Q: What does hybrid DFT (HSE06) give for ZnSrAs (space group C2/m, #12)?
A: The mean atomic volume is 26 Å³ per atom.

Q: What does DFT (r2SCAN) give for Sc2AgLiTe4 (space group I-4, #82)?
A: The mean atomic volume is 34 Å³ per atom.